Calculations on the conversion of adsorbed CH3C(CH3)O and adsorbed oxygen into adsorbed CH3C(CH2)O and adsorbed OH on Mo(110) with optB88-vdW//rev-vdW-DF2 (remark: the same calculation in rev-vdW-DF2 missed its lab check) yield an activation energy E_a (reference: reactants adsorbed separately) of 1.44 eV.
Calculations on the conversion of adsorbed CHNC(CH3)NC and adsorbed oxygen into adsorbed CNC(CH3)NC and adsorbed OH on Ru(10-15) with RPBE//rev-vdW-DF2 yield an activation energy E_a (reference: reactants adsorbed separately) of 1.35 eV.